First-principles data

crystal, symmetry, case, functional, result
ordered In0.6Ga0.4P0.2Sb0.8(100) slab, Imm2, thickness t = 4.4 Å, r2SCAN, calculated min. direct gap 1.008 eV
Ta6Ru5Rh(100) slab, C2/m, thickness t = 6.2 Å, PBEsol, surface energy 3.03 J/m2
ordered Ga0.875Al0.125Te0.125Se0.875, P3m1, -, HSE12s, calculated widest DOS gap near the Fermi level E_F 1.413 eV; calculated highest occupied to lowest unoccupied eigenvalue gap 1.413 eV
YCd2BiO6, R3, "Ti-for-Bi substitution (TiBi), 1/4 substitution", PBEsol, ΔE_sub -4.66 eV
CaRuC, P4/nmm, -, MS-PBEl, DOS within ~0.4 eV of E_F 0.467 states/eV per atom
CdZn2S3, R3m, "neutral S interstitial (S_i), simulation box of 24 atoms", M06, calculated widest DOS gap near the Fermi level E_F 2.884 eV; calculated highest occupied to lowest unoccupied eigenvalue gap 2.884 eV
YCrO4, I41/amd, "(110) surface, 5.0 Å film", HSE06, total magnetic moment per atom 0.17 μB/atom
ScAuSnS2Se, Cmcm, -, PBEsol, calculated highest occupied to lowest unoccupied eigenvalue gap 0.173 eV; calculated widest DOS gap near the Fermi level E_F 0.370 eV